[r2SCAN+rVV10] SrCaSeS [R3m]: valence-band hole effective mass within the ab plane = 0.78 m₀, hole effective mass along the c axis = 1.0 m₀